FeSi-type rhenium monosilicide, (110) facet by PBEsol -> surface energy per unit area 2.66 J/m^2